First-principles data

According to HSE06, Mg on Ti's site next to interstitial H in tetragonal SrTiO3 (I4/mcm) (charge 0, spin 1/2, about C1 symmetry, nucleus: Sr with 12 O at 2.61 to 2.92 Å, 2.81 Å from the atom with the most spin) (remark: this charge is never the stable one; some of the distortion may be the host's own; the isotropic part lacks core polarization) has an isotropic hyperfine interaction constant A_iso for ⁸⁷Sr of 3.32 MHz and an axial part (A∥ − A_iso)/2 of the ⁸⁷Sr hyperfine interaction of -0.27 MHz.

At the DD-PBE0 on HSE06 geometries level, a nearest-neighbor Y_Al–C_N pair in wurtzite aluminum nitride (charge 0, spin 1/2, about C3v symmetry, nucleus: C with 3 Al at 1.94 Å and 1 Y at 2.22 Å, part of the defect and with the most spin) shows a ¹³C Fermi contact term a of 44.4 MHz, a ¹³C anisotropic hyperfine parameter b (A∥ = a + 2b) of 62.4 MHz and a spin density integrated over the atom's Voronoi cell of 0.697 electrons.

According to r2SCAN, a Zn atom (bonded to 4 O at 1.88 to 2.03 Å) in amorphous mixed oxide of indium, gallium and zinc in the atomic proportions 3:2:1 (non-defective cell, melt-quench realization 5) (remark: such values missed their lab check; a learned potential made the glass) has a nuclear quadrupole coupling constant C_Q of ⁶⁷Zn of -22.6 MHz and an EFG tensor asymmetry of 0.28.

At the PBEsol on HSE06 geometries level, a nearest-neighbor Ge_Al–C_O pair in sapphire (aluminum oxide) (charge +1, spin 1, about C1 symmetry, nucleus: Al with 5 O at 1.84 to 1.97 Å and 1 C at 1.98 Å, 1.98 Å from the atom with the most spin) (remark: the isotropic part lacks core polarization) shows a ²⁷Al Fermi contact coupling A_iso of 16.5 MHz and an axial part b of the aluminum-27 hyperfine interaction (A∥ = A_iso + 2b) of 4.82 MHz.

At the optB88-vdW//rev-vdW-DF2 level, the reaction H2* → 2 H* on Si-terminated tetragonal WSi2(112) precovered with 14.5 Si per nm² (surface cell area 1.24 nm²) (remark: not checked against measurements; the surface itself rearranges; the layer rearranges into a lower form than its reference; an adsorbed state may be short-lived; the search may have missed a lower arrangement of the layer) shows a reaction energy E_rxn, non-interacting separate adsorbates of -1.46 eV.

According to HSE06 + a hydrogenic model with r²SCAN's band mass, Au_i in galena (lead(II) sulfide) (Fm-3m, No. 225) (remark: a lower state may be missing; spin-orbit coupling matters here, and is left out; less sure for a partly filled d or f shell; this method missed its lab check) has a (+1/0) defect level above the top of the valence band of 0.80 eV and a (+1/0) defect level below the bottom of the conduction band of 0.00 eV.

At the r2SCAN level, an O atom (bonded to 1 In and 3 Zn at 2.00 to 2.20 Å) in amorphous InZnO_x (In/Zn = 1/1) (non-defective cell, melt-quench realization 5) (remark: such values missed their lab check; a learned potential made the glass) shows a ¹⁷O quadrupolar coupling constant C_Q of -3.12 MHz and an EFG tensor asymmetry of 0.51.

According to r2SCAN, a substrate-free layer, 1.19 nm thick, parallel to the (110) plane of zirconium disilicide (ZrSi2) (Cmcm, No. 63) (atomic layers: 20, termination: Si on both faces, as-cut spacing to next Si layer: 0.37 Å) has an electronic density of states at the Fermi energy, N(E_F) of 0.276 states/(eV atom).

According to HSE06, a vacant Ga site near the interface of Al2O3 on a GaAs(001) substrate with Ga termination (9.0 Å into the GaAs from interface 2, the lower cation-terminated (001) face of GaAs against Al2O3, at a site bonded to 4 As) (remark: one site in one model) has a net spin moment, q = -1 of 2 μ_B, a smallest As-As interatomic distance across the vacant site (charge state -1) of 3.56 Å and a largest Hirshfeld-projected spin on any one atom, an As atom, charge state -1 of 0.47 μ_B.

At the HISS level, Cu_Sn in rutile tin dioxide (P42/mnm, No. 136) (N↑ − N↓ equivalent to 4 μB at q = +1 and 3 μB at q = 0, higher-lying local minimum at q = 0) (remark: the spin is unsure) shows a generalized coordinate change ΔQ, charge states +1/0 of 3.21 amu^½ Å and a ΔR_max between charge states +1 and 0 of 0.19 Å.

At the HSE06 level, O on P's site next to Si on In's site in zinc-blende InP (F-43m) (charge +1, spin 1/2, about Cs symmetry, nucleus: In with 4 P at 2.55 to 2.59 Å, 4.19 Å from the atom with the most spin, mean of 2 alike) (remark: this charge is never the stable one; the isotropic part lacks core polarization) shows a smallest-magnitude principal value of the ¹¹⁵In hyperfine tensor of 58.5 MHz, a principal ¹¹⁵In hyperfine coupling constant of intermediate magnitude of 59.4 MHz and a principal ¹¹⁵In hyperfine coupling constant of largest magnitude of 66.9 MHz.

At the r2SCAN level, Ir_i in dititanium nitride (Ti2N) (P42/mnm, No. 136) (remark: not checked against measurements; a lower, disordered structure isn't counted) shows an Ir defect formation energy (reference: elemental bulk Ir) of 3.90 eV.

According to G0W0@ωB97X-D3(BJ)//ωB97X-D3(BJ), gaseous TeOBr (name: bromooxotellurium) (remark: not checked against measurements) has an ionization energy of occupied level 7, counted from the highest, degenerate levels grouped of 12.0 eV, an ionization energy of occupied level 8, counted from the highest, degenerate levels grouped of 12.8 eV, an ionization energy of occupied level 9, counted from the highest, degenerate levels grouped of 13.1 eV, an ionization energy of occupied level 10, counted from the highest, degenerate levels grouped of 13.5 eV, an ionization energy of occupied level 11, counted from the highest, degenerate levels grouped of 13.7 eV and an ionization energy of occupied level 12, counted from the highest, degenerate levels grouped of 19.1 eV.

According to LAK on r²SCAN geometries, F-43m GaP with [Ge_Ga] = 1.5×10²¹ cm⁻³ (6.25% of Ga sites) (regularly spaced neutral dopants, constrained to the pristine r2SCAN cell, no SO coupling) (remark: not checked against measurements; its carriers are neither clearly free nor bound) has a net magnetisation per impurity atom of 0.61 μ_B, a magnetisation projected onto the Ge atom of 0.12 μ_B and a magnetic moment μ_NN on the neighbors of Ge of 0.16 μ_B.

At the r2SCAN level, a Ga atom (bonded to 4 O at 1.80 to 1.87 Å) in amorphous mixed oxide of indium, gallium and zinc in the atomic proportions 4:1:1 (non-defective cell, melt-quench realization 6) (remark: such values missed their lab check; a learned potential made the glass) shows a C_Q (e²qQ/h) of ⁷¹Ga of -16.4 MHz and an EFG tensor asymmetry of 0.86.

At the r²SCAN ΔSCF on r²SCAN+rVV10 geometries level, a Cl atom (in Cl3W; bonded to W, and to Ti of the surface; one of 2 alike) of reacted WCl6 (split into Cl3W (on Si and Ti) and 3 × Cl (on Ti)) on pristine C54 TiSi2(001) (adsorption density 0.64 nm⁻²) (remark: its lab check passed, but had no case like this; the thin slab distorts; the surface is metastable, as it has a lower form; other products may be lower) shows an E_B(Cl 2p3/2) (E_F = 0, calibrated to one experimental line) of 199.08 eV.

According to r2SCAN, Te_O in bixbyite indium(III) oxide (N↑ − N↓ equivalent to 1 μB at q = +3 and 0 μB at q = +2, higher-lying local minimum at q = +3) (remark: it has rearranged away from the named sites; one charge is never the lowest (negative U); from an extrapolated curve; such values missed their lab check) has a lattice relaxation energy in charge state +3, starting from the relaxed structure of charge state +2 of 0.76 eV and a HR factor, q = +3, starting at the q = +2 geometry of 43.

According to r²SCAN+rVV10, a shorted capacitor of wurtzite Al0.67Sc0.33N (0001) on Pt(111) and under Nb-ended NbN(111) (8 cation planes thick, ordered alloy with zigzag chains of the rarer cation, fcc Pt and rock-salt NbN strained to fit the film, abrupt single-domain model, polarized toward the top interface, planes counted from the interface that the polarization points away from) (remark: not checked against measurements; the top electrode is strained by up to 5.0%) has a Bader charge averaged over the cations in cation plane 7 of 2.22 e and a Bader charge averaged over the cations in cation plane 8 of 1.69 e.

According to optB88-vdW//rev-vdW-DF2, H adsorbed as a single atom on RhAl(110) with Al/Rh termination and 8.9 CH3 units per nm² preadsorbed (surface cell area 1.01 nm²) (remark: the same calculation in rev-vdW-DF2 missed its lab check on clean surfaces) has a formation energy relative to H2(g) of -0.05 eV and a ΔE_ads relative to the clean surface (positive = weaker adsorption) of 0.38 eV.

According to r²SCAN-D4//ωB97X-D3(BJ), the homogeneous gas reaction in which Rh(CH3)3F3 and Al(CH3)3 swap ligands to yield Rh(CH3)4F2 and Al(CH3)2F (remark: not checked against measurements; a species has a lower, rearranged form) has an enthalpy of reaction at 298 K of -152.1 kJ/mol.

According to RPBE, an isolated In adatom on Al(111) (remark: the same calculation in r2SCAN+rVV10 missed its lab check on barriers) has a minimum activation energy for surface diffusion by hopping of 0.029 eV.

At the ωB97X-D3(BJ) level, gaseous YCl2(NiPr2)⁻ (doublet, rearranged, anion of: dichloro(diisopropylamido)yttrium) shows a Hirshfeld charge on Y of 0.18 e, a Hirshfeld atomic charge of each Cl of -0.40 e, a Hirshfeld spin population ρ_spin(Y) of 0.89 and a Hirshfeld spin population per Cl atom of 0.02.

At the r2SCAN level, Pt_Hf at the (111) CTB with a cation twin plane in hafnium nitride (HfN) (Fm-3m, No. 225) shows a Bader charge on Pt at the site closest to the fault plane of -0.30 e, a d_NN(Pt), site closest to fault plane of 2.204 Å, a Bader charge of Pt far from the fault of -0.19 e, a Pt nearest-neighbour distance far from the fault plane of 2.063 Å and a V_rel (far from the fault) of 6.5 Å³.

At the RPBE level, a Si dangling bond back-bonded to three O atoms near the interface of SiO2 on Si0.75Ge0.25(001) strained to Si (3.6 Å into the amorphous SiO2 from interface 2, total charge 0, reaction: Si-H + H2S → Si-SH + H2) (remark: one path at one site in one model; not checked against measurements) shows an E_a,fwd of 1.56 eV.

At the HISS level, V_Al in zincblende aluminum arsenide (F-43m, No. 216) (μ_tot(q = 0) = 3 μB, μ_tot(q = -1) = 2 μB) (remark: the spin is unsure; the carrier changes its orbital on the way; from an extrapolated curve; such barriers missed their lab check, and real ones can be far lower) shows a classical activation energy for electron capture at charge 0, from the CC diagram of 0.72 eV and a classical h⁺ capture barrier (CCD curve crossing, q_initial = -1) of 0.60 eV.

According to r2SCAN, ruthenium at the Σ3 (112)[1-10] symmetric tilt grain boundary in fcc iridium (solute on the Ir site 0.5 Å away from the interface plane, boundary area of 0.72 nm² per solute atom) (remark: this method missed its lab check) has a segregation energy relative to a substitutional site in bulk Ir (negative = favorable segregation) of 0.18 eV.

According to LDA on r²SCAN+rVV10 geometries, a shorted capacitor of wurtzite Ga0.67Sc0.33N (0001) between W(110) electrodes (8 cation planes thick, ordered alloy with zigzag chains of the rarer cation, bcc W strained to fit the film, single domain) (remark: the same calculation in r2SCAN+rVV10 missed its lab check; an interface reacted; includes any change in the interface's bonding) has a change in the interfacial barrier E_C − E_F on ferroelectric switching (P away from minus toward the electrode) of -0.61 eV.

According to harmonic transition-state theory on optB88-vdW//rev-vdW-DF2, the reaction TiF4* → TiF3* + F* on Al-terminated γ-TiAl(110) precovered with 3.7 CH3CH(CH2)CH3 per nm² (surface cell area 1.37 nm²) (remark: the same calculation in rev-vdW-DF2 missed its lab check on clean surfaces' barriers; the surface itself rearranges; may include a further rebuilding of the surface; may be too fast, as any rise to the separated fragments isn't counted) has a log10 k_fwd (s⁻¹) at 200 °C of 4.0, a log10 k_fwd (s⁻¹) at 300 °C of 5.6 and a log10 k_fwd (s⁻¹) at 400 °C of 6.8.

At the TASK level, HfAu3 (Pmmn) (with the a axis shorter than b) (remark: not checked against measurements) shows a specific Sharvin conductance, (111) plane of 0.523 ×10¹⁵ S/m² and a ballistic conductance per area, mean over all planes of 0.539 ×10¹⁵ S/m².

At the r²SCAN+rVV10 level, antipolar ZrO2 (orthorhombic, Pbca, No. 61) with site occupancies of 3.12% Y (cation) and 1.56% H (anion) (stress-free, Zr31YO63H SQS supercell, one configuration) shows an effective coordination of H atoms of 3.0 and a mean bond distance of H to its bonded neighbours of 2.168 Å.

At the r2SCAN level, a Ga atom (bonded to 4 O at 1.84 to 1.87 Å) (the lower in coupling of 2 such) in amorphous mixed oxide of indium, gallium and zinc in the atomic proportions 2:3:1 (non-defective cell, melt-quench realization 5) (remark: such values missed their lab check; a learned potential made the glass) shows a C_Q (e²qQ/h) of ⁷¹Ga of -12.4 MHz and an EFG tensor asymmetry of 0.34.

At the DD-PBE0 on HSE06 geometries level, a vacancy of O next to interstitial H in ZrSiO4 (I41/amd) (charge 0, spin 1/2, about Cs symmetry, nucleus: O with 1 Si at 1.63 Å and 2 Zr at 2.18 to 2.20 Å, 2.18 Å from the atom with the most spin) (remark: this charge is never the stable one) shows an isotropic ¹⁷O HFCC of 8.97 MHz, a ¹⁷O anisotropic hfi parameter (A∥ − a)/2 of -1.58 MHz and a spin density integrated over the atom's Voronoi cell of 0.043 electrons.